Calculated properties

monoclinic HfO2(010) between TiN(001) electrodes with 3.7 more O per nm², La on Ti's site (0.5 Å outside the electrode's outer plane; nearest its centre are La at 0.0 Å, O at 2.2 Å and N at 2.3 Å) in a stack
functional: PBEsol on r2SCAN geometries
remark: atoms' shifts narrowly missed their lab check; one small model of the interface
defect-induced initial-state O 1s core-level shift for one atom 2.2 Å from the defect center: -0.39 eV
defect-induced initial-state N 1s core-level shift for one atom 2.3 Å from the defect center: -0.54 eV
mean initial-state N 1s core-level shift (CLS) in binding energy due to the defect for 2 atoms at 2.4 Å from its centre: -0.43 eV
defect-induced initial-state N 1s core-level shift for one atom 2.5 Å from the defect center: -0.51 eV
defect-induced initial-state O 1s core-level shift for one atom 2.6 Å from the defect center: -0.09 eV
defect-induced initial-state N 1s core-level shift for one atom 2.7 Å from the defect center: -0.27 eV